Calculated properties

Ge2 Mo1 Si2 W1 (Cm); optB88-vdW (remark: doubtful: it includes the strain energy of another functional's geometry); E_f -0.1 eV atom⁻¹
Ba2 O7 Sb2 (C2/m); PBEsol; mean distance between the barium site and the 6 closest atoms 2.629 Å
Ni3 Sn1 (P63/mmc), (10-10)-plane biaxial strain: +0.8%; HSE06; average DOS within approximately ±0.2 eV of the Fermi level 0.322 states/eV per atom; E_strain 1.572 meV per atom; average in-plane stress (σxx + σyy)/2 (tensile > 0) 2.487 GPa
Hg1 Ni7 (Fm-3m); r²SCAN (remark: without LO-TO splitting); highest-frequency Γ mode without LO–TO splitting 299 cm⁻¹
Ti6In2N (Fm-3m); PET-OMAD-S (machine-learned potential); volume per atom 16 Å^3/atom
Ge4 Ir1 Ni1 (P4/mmm); MACE-MPA-0 (machine-learned potential); volume per atom 17 Å^3/atom
Ga1 H1 K1 P1 (P3m1); TASK; electron effective mass 0.20 m_e
ZrPbTe (P4/nmm); HSE06; calculated VBM–CBM gap 0.0 eV
Ru3 Zn1 (I4/mmm); PBEsol (remark: doubtful); c-axis Drude plasma frequency 3.752 eV
tetragonal ZrO2, (100)-plane biaxial strain: -1%; evGW0@PBEsol; calculated Eg^dir 6.022 eV [observed: ZrO2 (tetragonal, P42/nmc): smallest direct gap = 5.87 eV (film, nanostructure, 5 nm layers in Al2O3 nanolaminate, Al2O3 absorption subtracted, optical transmission and reflection)]
WMo2Cr (F-43m), -0.75% biaxial strain in the (001) plane; PBEsol; volume per atom 14 Å^3/atom
Pb1 Si1 (Iba2); LDA; calculated VBM–CBM gap 0.0 eV
RbClF2 (R-3m); LDA; mean electronic dielectric constant ε∞ 2.079; static refractive index n(0) averaged over directions 1.442; extraordinary minus ordinary refractive index 0.231
B3 N2 Sb1 (P3m1); PBEsol; volume per atom 10 Å^3/atom
Zr2MoSe3Te3 (P3m1); r²SCAN+rVV10; E_f -1.0 eV atom⁻¹
K2 P1 Rb1 (Fm-3m); BEEF-vdW; lowest ω_opt(Γ) (< 0 if imaginary) 68.52 cm⁻¹
Cu2 Ga1 Rh1 (P4/mmm); r²SCAN; room-temperature resistivity 11 μΩ-cm
O1 S1 Sb2 Se1 (C2/m); rev-vdW-DF2; calculated VBM–CBM gap 0.9 eV
Ta4 Ti3 W2 (P-3m1), lattice fixed to that of Ta4W2Mo3; WC; average DOS within approximately ±0.2 eV of the Fermi level 1.415 states/eV per atom
As2 Mn1 (Pnnm); PBEsol (remark: without LO-TO splitting); highest-frequency Γ mode without LO–TO splitting 349 cm⁻¹
HfV3P2 (I4mm); PBEsol+SOC; average DOS within approximately ±0.2 eV of the Fermi level 0.813 states/eV per atom
Al3 Fe2 Mn1 (P4/mmm); HSE06 (remark: doubtful: it relaxed to a cell whose proportions differ from the given one's by over 8%); average DOS within approximately ±0.2 eV of the Fermi level 0.274 states/eV per atom; spin polarization near the Fermi level -28.84 %; single-crystal elastic constant C11 21.39 GPa; single-crystal elastic constant C12 214.3 GPa; single-crystal elastic constant C13 83.95 GPa; single-crystal elastic constant C33 153.7 GPa
In2GaAs2Sb (P3m1), -0.8% uniaxial strain along [0001]; HSE06; calculated VBM–CBM gap 0.0 eV
Cu2 Mg1 Se4 Si1 (I-42m); PBEsol (remark: without LO-TO splitting); highest-frequency Γ mode without LO–TO splitting 403 cm⁻¹